First-principles data

[r2SCAN] hcp-Ru STGB (101̄2)[12̄10] with Cr solute, Ru substitutional site, 1.3 Å off the boundary plane, 1 solute/0.69 nm² (remark: this method missed its lab check): E_seg relative to a substitutional site in bulk Ru (negative if bound) = -0.13 eV